According to PET-OMat-S (machine-learned potential), MoNi$_{3}$Zn$_{2}$ in P4/mmm, tetragonal has a ΔH$_{f}$ of -0.2 eV atom⁻¹.
At the DFT (LDA) level, LiBiTe2 in R-3m (remark: doubtful: it includes the strain energy of another functional's geometry) shows a ΔH$_{f}$ of -0.5 eV atom⁻¹.
According to vdW-DF2, Si2SSe3 in Cm has a ΔH$_{f}$ of -0.4 eV atom⁻¹.
At the DFT (r2SCAN) level, CrMo2Rh6Pt3 in C2/m shows an avg. distance from Cr to its 12 NNs of 2.737 angstrom and an avg. distance from Mo to its 12 NNs of 2.719 angstrom.
According to DFT (PBEsol), NbWSiC3 in P3m1 (+0.8% biaxial strain in the (10-10) plane) has a mean atomic volume of 12 Å³/atom.
According to r2SCAN+rVV10, BiSb$_{3}$S$_{4}$Se$_{2}$ in Cm, monoclinic has a reciprocal of the direction-averaged inverse hole effective mass of 0.814 mₑ.
At the PET-OMAD-S (machine-learned potential) level, SnPbGe4 in Imm2 (+4.5% shear strain between [010] and [100]) (remark: without LO-TO splitting) shows a highest phonon wavenumber at q = 0 (without LO–TO splitting) of 260 1/cm.
According to hybrid DFT (HSE06), MgZnTe$_{2}$ in I-42d, tetragonal (+1% biaxial strain in the (110) plane, other dimensions held) (remark: without LO-TO splitting) has a highest phonon wavenumber at q = 0 (without LO–TO splitting) of 253 1/cm.
According to rVV10, GeSSe in P2$_{1}$/c, monoclinic has a Voigt–Reuss–Hill shear modulus of 8.03 GPa, an E$_{Hill}$ of 20.92 GPa, a max. Γ phonon freq. (computed cell) of 385.1 1/cm and a ν$_{H}$ of 0.303.
At the PET-OMAD-S (machine-learned potential) level, MgTiAg$_{4}$ in Cmmm, orthorhombic shows a Voigt–Reuss–Hill shear modulus of 32.93 GPa, an E$_{Hill}$ of 89.43 GPa, a ν$_{H}$ of 0.358, a polycrystalline longitudinal sound velocity of 4.222 km s⁻¹, a polycrystalline transverse sound velocity of 1.988 km s⁻¹ and a Debye characteristic temperature from elastic data of 260.4 K.
At the DFT (r2SCAN) level, ZrSnGe$_{2}$O$_{8}$ in Imm2, orthorhombic shows a lowest ω$_{opt}$(Γ) (< 0 if imaginary) of 44.81 1/cm.
At the DFT (PBEsol) level, LiZrPtGa in F-43m, cubic shows an electron band mass of 1.94 mₑ.
At the DFT (PBEsol) level, YBiV$_{2}$O$_{8}$ in I-4m2, tetragonal shows a polycrystalline transverse sound velocity of 2.850 km s⁻¹ and a Debye characteristic temperature from elastic data of 398.7 K.
According to DFT (PBEsol), Cd$_{4}$Al$_{2}$AsPN$_{8}$ in Pm, monoclinic has a Voigt–Reuss–Hill shear modulus of 70.57 GPa, an E$_{Hill}$ of 184.9 GPa, a max. Γ phonon freq. (computed cell) of 918.5 1/cm, an enthalpy of mixing ΔH$_{mix}$ from the Pmn21 end members Cd$_{2}$AlPN$_{4}$ and Cd$_{2}$AlAsN$_{4}$ of 4.324 meV per atom, a ν$_{H}$ of 0.310 and a polycrystalline longitudinal sound velocity of 6.508 km s⁻¹.
According to rMS-RPBEl, Sc$_{2}$InAlN$_{4}$ in R-3m, rhombohedral (-0.75% biaxial strain in the (0001) plane) has a theoretical direct gap E$_{g}$,dir of 2.318 eV.
According to hybrid DFT (HSE06), GaIn2AlN4 in I-4 has a theoretical electronic band gap of 2.1 eV.
According to DFT (r2SCAN), BeHgCdTe$_{3}$ in Imm2, orthorhombic (on the lattice of BeHgZnTe3) (remark: without LO-TO splitting) has a highest phonon wavenumber at q = 0 (without LO–TO splitting) of 450 1/cm.
At the DFT (r2SCAN) level, ilmenite CdSnO$_{3}$ (-1.2% biaxial strain in the (10-10) plane) (remark: without LO-TO splitting) shows a highest phonon wavenumber at q = 0 (without LO–TO splitting) of 632 1/cm.
At the MACE-MPA-0 (machine-learned potential) level, Ti$_{4}$WRu$_{3}$ in P4/mmm, tetragonal shows a mean atomic volume of 15 Å³/atom.
According to HSE06+D3(BJ), NbTeSe$_{4}$ in C2/c, monoclinic has a ΔH$_{f}$ of -0.4 eV atom⁻¹.
At the DFT (r2SCAN) level, NbPtCu in P-6m2, hexagonal shows a phonon-limited basal-plane resistivity at 300 K of 25.06 μΩ·cm, a c-axis resistivity due to electron-phonon scattering at 300 K of 23.78 μΩ·cm, an e-ph coupling constant of 0.784 and an electron MFP at 300 K of 3.732 nm.
According to hybrid DFT (HSE06), Ni$_{2}$InAuSn$_{2}$ in P-4m2, tetragonal has a bulk modulus B of 106 GPa.
According to PET-MAD-S 1.6 (machine-learned potential), MgZnSe$_{2}$ in R-3m, rhombohedral (+1% biaxial strain in the (0001) plane) has an E$_{strain}$ of 1.760 meV per atom and a mean in-plane stress σ$_{∥}$ (positive = tensile) of 1.419 GPa.
At the hybrid DFT (HSE06) level, GaAl5 in P-6m2 (remark: doubtful: it includes the strain energy of another functional's geometry) shows a ΔH$_{f}$ of 0.1 eV atom⁻¹.